r2SCAN gives a Ni atom occupying an Al lattice site in zinc aluminate spinel (substituted fraction x = 1/16) a unit-cell edge length a of 8.085 Å, a mean dopant–neighbour distance over the 6 closest atoms of 1.964 Å and a per-atom volume change ΔV/V_0 of 0.232 %.

r2SCAN predicts that NbK3Se2Te2 in No. 42 has a unit-cell edge length a of 10.86 Å, a b-axis lattice constant of 12.54 Å and a lattice constant c of 8.581 Å.